Simulation summary

- HfTiP (Pnma): r2SCAN meta-GGA plasma frequency 2.87 eV, rms Fermi velocity 2.60 ×10⁵ m/s, resistivity times mean free path 17.1 ×10⁻¹⁶ Ω m², lowest plasma frequency 2.31 eV, highest plasma frequency 3.12 eV, resistivity times mean free path along best axis 14.2 ×10⁻¹⁶ Ω m²
- FrMnCmSe3 (Cmcm): r2SCAN+rVV10 electron effective mass 3.70 electron masses
- Zr3VSe6 (R-3): r2SCAN meta-GGA elastic constant (C15) -5.7 GPa
- Ac2CrTeO8 (P-1): r2SCAN meta-GGA field gradient Vzz (Cr) 8.19 ×10²¹ V/m², field gradient's asymmetry (Cr) 0.35, quadrupole coupling size (Cr) 29.7 MHz, highest NQR line (Cr) 15.2 MHz, field gradient Vzz (Ac) -22.7 ×10²¹ V/m², field gradient's asymmetry (Ac) 0.12
- AcMgIO6 (P312): r2SCAN meta-GGA calculated band gap 3.4 eV
- Mn3Cr4CmO12 (Im-3): r2SCAN+U electron effective mass 4.60 electron masses
- Ta5NbRu4 (C2/m): r2SCAN meta-GGA elastic constant (C46) 6.4 GPa
- RbNa2AcI6 (R3): r2SCAN+rVV10 nearest neighbours (Na–I) 3.15 Å, nearest neighbours (Ac–I) 3.28 Å, nearest neighbours (Rb–I) 3.54 Å